Computed values

When a cubic MgO (110) slab model (rock salt, Fm-3m, 10 cation layers, no substrate) (2×2 slab, coverage of 7 H2O per 50 Å² on each face) is calculated with r2SCAN+rVV10 (remark: this method missed its lab check), the surface formation energy (mean of both faces, relative to the crystal and free H2O at 0 K) is -1.2 J m-2 and the E_ads per H2O on the clean slab (negative if exothermic) is -1.726 eV.
When a free-standing (-111) slab of monoclinic (P21/c) Hf0.5Zr0.5O2 with 5 cation layers (Hf/Zr alternating plane by plane, after adsorption of 1 NH3 per side per 44 Å² cell) is calculated with r2SCAN+rVV10 (remark: not checked against measurements), the surface formation energy (mean of both faces, relative to the crystal and free NH3 at 0 K) is 0.9 J m-2, the relative energy (references: bulk monoclinic P21/c and free NH3, 0 K) is 258.7 meV per cation and the E_ads per NH3 on the clean slab (negative if exothermic) is -1.334 eV.
We ran HSE06 on r2SCAN+rVV10 geometries on a free-standing (100) film of 4 cation layers cut from polar orthorhombic (Pca21) ZrO2 (polar axis c, bare) (remark: not checked against measurements; it may have no barrier to the lower form; only metastable) and found that its surface formation energy (mean of both faces) is 1.8 J m-2, its excess energy over the monoclinic bulk crystal (space group P21/c) is 766.7 meV per cation and its abs. face-to-face vacuum-level offset is 0.38 eV.
We ran r2SCAN on r2SCAN+rVV10 geometries on a substrate-free HfO2 film with a thickness of 8 cation layers, cut parallel to the (111) plane of the polar Pca21 crystal (4 adsorbed H2O per face in a 45 Å² cell, negative face given 1 H⁺ taken from the positive face, polar direction c) (remark: not checked against measurements) and found that its surface formation energy (mean of both faces, relative to the crystal and free H2O at 0 K) is -0.3 J m-2, its relative energy (references: bulk monoclinic P21/c and free H2O, 0 K) is 3.8 meV per cation, its bulk energy of the parent phase with respect to monoclinic P21/c bulk is 61.7 meV per cation and its reaction energy per cell of the bare film taking up H2O (negative when exothermic) is -10.881 eV.
When a freestanding (100) film of orthorhombic TiO2 (brookite, space group Pbca) with a thickness of 6 cation layers (orientation given for a 9.2 × 5.4 × 5.1 Å bulk cell, each surface carrying 4 adsorbed H2O per 28 Å²) is calculated with one-shot HSE06 on r2SCAN+rVV10 orbitals and geometries (remark: the same calculation in r2SCAN+rVV10 missed its lab check), the surface formation energy (mean of both faces, relative to the crystal and free H2O at 0 K) is -0.7 J m-2 and the E_ads per H2O on the clean slab (negative if exothermic) is -0.742 eV.
When the Al5 W1 (10-11) surface (P6322) (outer planes as cut: Al/W/Al/Al at depths of 0.0/0.3/0.6/1.0 Å) is calculated with optB88-vdW//rev-vdW-DF2 (remark: not checked against measurements), the surface formation energy (at mid-range chemical potentials) is 1.9 J m-2.
When an unsupported w-GaN(10-10) film (P6_3mc, 4 cation layers) (before adsorption) is calculated with r2SCAN+rVV10 (remark: not checked against measurements), the surface formation energy (mean of both faces) is 2.1 J m-2, the formation energy E_f with respect to bulk wurtzite (P63mc) is 538.2 meV per cation and the abs. face-to-face vacuum-level offset is 0.00 eV.